[r²SCAN] Ta5NbC4 (C2/m): stiffness matrix element C46 = -31.0 GPa
[r²SCAN] BiMoO4F (C2/m): stiffness matrix element C44 = 9.6 GPa, stiffness matrix element C55 = 28.6 GPa, stiffness matrix element C66 = 0.6 GPa, stiffness matrix element C15 = 16.2 GPa, stiffness matrix element C25 = -0.7 GPa, stiffness matrix element C35 = 9.5 GPa
[r²SCAN] ABW-type RbAlSiO4: stiffness matrix element C11 = 57.4 GPa, stiffness matrix element C12 = 29.3 GPa, stiffness matrix element C13 = 40.1 GPa, stiffness matrix element C22 = 96.1 GPa, stiffness matrix element C23 = 21.4 GPa, stiffness matrix element C33 = 118 GPa
[r²SCAN+U] Ti3NbO8 (C2/m): stiffness matrix element C44 = 110 GPa, stiffness matrix element C55 = 222 GPa, stiffness matrix element C66 = 110 GPa, stiffness matrix element C15 = -3.2 GPa, stiffness matrix element C25 = -27.5 GPa, stiffness matrix element C35 = -1.1 GPa
[r²SCAN] Hf2ZrNiPd3As4 (Pm): stiffness matrix element C44 = 59.0 GPa, stiffness matrix element C55 = 52.3 GPa, stiffness matrix element C66 = 76.6 GPa, stiffness matrix element C15 = 2.6 GPa, stiffness matrix element C25 = -0.2 GPa, stiffness matrix element C35 = 8.0 GPa
[r²SCAN] SrGeO3 (P21/c): stiffness matrix element C44 = 39.8 GPa, stiffness matrix element C55 = 50.3 GPa, stiffness matrix element C66 = 26.2 GPa, stiffness matrix element C15 = -27.1 GPa, stiffness matrix element C25 = 5.6 GPa, stiffness matrix element C35 = 13.6 GPa
[r²SCAN+U] Fe3O2F4 (C2/m): stiffness matrix element C11 = 319 GPa, stiffness matrix element C12 = 41.2 GPa, stiffness matrix element C13 = 98.7 GPa, stiffness matrix element C22 = 228 GPa, stiffness matrix element C23 = 108 GPa, stiffness matrix element C33 = 234 GPa
[r²SCAN+rVV10] C12H24N2O2 (P21/c): stiffness matrix element C46 = 1.0 GPa
[r²SCAN+rVV10] ZnSnSbP (I212121): stiffness matrix element C11 = 88.8 GPa, stiffness matrix element C12 = 47.0 GPa, stiffness matrix element C13 = 44.9 GPa, stiffness matrix element C22 = 90.3 GPa, stiffness matrix element C23 = 44.7 GPa, stiffness matrix element C33 = 92.1 GPa
[r²SCAN] MgTaB4 (Immm): stiffness matrix element C11 = 616 GPa, stiffness matrix element C12 = 72.7 GPa, stiffness matrix element C13 = 86.3 GPa, stiffness matrix element C22 = 590 GPa, stiffness matrix element C23 = 98.0 GPa, stiffness matrix element C33 = 428 GPa
[r²SCAN] La4ON3 (Cmmm): stiffness matrix element C11 = 222 GPa, stiffness matrix element C12 = 82.2 GPa, stiffness matrix element C13 = 89.5 GPa, stiffness matrix element C22 = 238 GPa, stiffness matrix element C23 = 82.6 GPa, stiffness matrix element C33 = 225 GPa
[r²SCAN] W2Co3Pt4 (C2/m): stiffness matrix element C46 = 21.7 GPa
[r²SCAN] La2Ga2Sn (Cmcm): stiffness matrix element C11 = 115 GPa, stiffness matrix element C12 = 32.3 GPa, stiffness matrix element C13 = 43.5 GPa, stiffness matrix element C22 = 141 GPa, stiffness matrix element C23 = 36.3 GPa, stiffness matrix element C33 = 97.8 GPa
[r²SCAN+U] Y2ZnCrO6 (P-1): stiffness matrix element C11 = 202 GPa, stiffness matrix element C12 = 145 GPa, stiffness matrix element C13 = 133 GPa, stiffness matrix element C22 = 234 GPa, stiffness matrix element C23 = 133 GPa, stiffness matrix element C33 = 314 GPa
[r²SCAN] Sc4AsS4 (I4/m): stiffness matrix element C16 = -18.2 GPa
[r²SCAN] Ba3Cu2Si4 (C2/m): stiffness matrix element C46 = -0.1 GPa
[r²SCAN] Sc4AgS2 (Cmcm): stiffness matrix element C44 = 34.2 GPa, stiffness matrix element C55 = 49.1 GPa, stiffness matrix element C66 = 75.2 GPa
[r²SCAN] MnPd5In2 (Fmmm): stiffness matrix element C11 = 181 GPa, stiffness matrix element C12 = 146 GPa, stiffness matrix element C13 = 96.7 GPa, stiffness matrix element C22 = 172 GPa, stiffness matrix element C23 = 125 GPa, stiffness matrix element C33 = 222 GPa
[r²SCAN] Fe2RhPd (P4/mmm): stiffness matrix element C11 = 307 GPa, stiffness matrix element C12 = 97.9 GPa, stiffness matrix element C13 = 160 GPa, stiffness matrix element C33 = 248 GPa, stiffness matrix element C44 = 87.3 GPa, stiffness matrix element C66 = 54.9 GPa
[r²SCAN+U] CrTiO4 (P21/c): stiffness matrix element C11 = 361 GPa, stiffness matrix element C12 = 206 GPa, stiffness matrix element C13 = 160 GPa, stiffness matrix element C22 = 313 GPa, stiffness matrix element C23 = 183 GPa, stiffness matrix element C33 = 422 GPa
[r²SCAN] Sr4Si2O7F2 (P21/c): stiffness matrix element C46 = 0.5 GPa
[r²SCAN] CaZn3Al2 (Cmcm): stiffness matrix element C11 = 105 GPa, stiffness matrix element C12 = 46.8 GPa, stiffness matrix element C13 = 45.2 GPa, stiffness matrix element C22 = 94.6 GPa, stiffness matrix element C23 = 48.7 GPa, stiffness matrix element C33 = 106 GPa
[r²SCAN] Mg2ZnWO6 (R3): stiffness matrix element C15 = -6.6 GPa
[r²SCAN+U] SrLaMnNbO6 (Pc): stiffness matrix element C11 = 242 GPa, stiffness matrix element C12 = 106 GPa, stiffness matrix element C13 = 113 GPa, stiffness matrix element C22 = 210 GPa, stiffness matrix element C23 = 106 GPa, stiffness matrix element C33 = 225 GPa
[r²SCAN+rVV10] C12H12BN8Tl (P-1): stiffness matrix element C45 = 0.1 GPa, stiffness matrix element C46 = -1.5 GPa, stiffness matrix element C56 = -0.9 GPa
[r²SCAN] ScPtSi3 (P2/m): stiffness matrix element C44 = 56.4 GPa, stiffness matrix element C55 = 75.5 GPa, stiffness matrix element C66 = 54.7 GPa, stiffness matrix element C15 = -13.4 GPa, stiffness matrix element C25 = 10.9 GPa, stiffness matrix element C35 = -8.9 GPa
[r²SCAN] Cs2Na2IrO4 (C2/m): stiffness matrix element C11 = 95.9 GPa, stiffness matrix element C12 = 25.9 GPa, stiffness matrix element C13 = 27.7 GPa, stiffness matrix element C22 = 94.1 GPa, stiffness matrix element C23 = 19.2 GPa, stiffness matrix element C33 = 97.3 GPa
[r²SCAN+rVV10] C16H18N4Na2O12V2 (P-1): stiffness matrix element C11 = 24.5 GPa, stiffness matrix element C12 = 21.5 GPa, stiffness matrix element C13 = 7.9 GPa, stiffness matrix element C22 = 41.1 GPa, stiffness matrix element C23 = 9.2 GPa, stiffness matrix element C33 = 28.3 GPa
[r²SCAN] La3Ag2Au (Cmmm): stiffness matrix element C44 = 20.1 GPa, stiffness matrix element C55 = 21.8 GPa, stiffness matrix element C66 = 13.3 GPa
[r²SCAN] Sc4MgPd2Ag (R-3m): stiffness matrix element C11 = 131 GPa, stiffness matrix element C12 = 76.2 GPa, stiffness matrix element C13 = 70.6 GPa, stiffness matrix element C33 = 125 GPa, stiffness matrix element C44 = 24.7 GPa, stiffness matrix element C14 = -1.9 GPa
[r²SCAN] HfTiO4 (P-1): stiffness matrix element C11 = 366 GPa, stiffness matrix element C12 = 146 GPa, stiffness matrix element C13 = 143 GPa, stiffness matrix element C22 = 354 GPa, stiffness matrix element C23 = 96.6 GPa, stiffness matrix element C33 = 286 GPa
[r²SCAN+rVV10] C12H32O22Yb2 (P-1): stiffness matrix element C24 = 4.5 GPa, stiffness matrix element C25 = 0.1 GPa, stiffness matrix element C26 = 2.8 GPa, stiffness matrix element C34 = 4.2 GPa, stiffness matrix element C35 = 7.0 GPa, stiffness matrix element C36 = 5.0 GPa